| formula | symmetry | system | functional | remark | defect formation energy [eV] |
|---|---|---|---|---|---|
| YZr3N4 | Pm-3m | neutral Y vacancy, 32-atom cell, from the pure elements | r2SCAN | doubtful | 3.62 |
| rhombohedral Pd6AuSn12 | R-3 | neutral Vac_Sn center (4-fold site), pure-element reservoirs, 38-atom supercell | LDA | doubtful: it includes the strain energy of another functional's geometry | 1.65 |
| PtNi3GeSi3 | R3 | neutral Si vacancy, 32-atom cell, from the pure elements | MACE-MPA-0 (machine-learned potential) | - | -0.18 |
| Rh7Ga | Fm-3m | neutral B interstitial, 32-atom cell, Ga-rich | TM | doubtful: it includes the strain energy of another functional's geometry | 0.44 |
| MnFe2Co3Ni6 | P2/m | neutral Fe vacancy, 24-atom cell, from the pure elements | LDA | doubtful: it includes the strain energy of another functional's geometry | 2.65 |
| tetragonal Y2CoNiB2N2 | P-4m2 | neutral Vac_Y center, pure-element reservoirs, 32-atom supercell | HSE06 | doubtful: it includes the strain energy of another functional's geometry | 4.49 |
| trigonal CrI3 | P-31m | neutral Vac_I center, 24-atom supercell, Cr-rich conditions | r2SCAN+D3(BJ) | - | 0.81 |
| tetragonal Ag5InSn | P4/mmm | neutral Vac_Sn center, pure-element reservoirs, 28-atom supercell | HSE06 | doubtful: it includes the strain energy of another functional's geometry | 0.75 |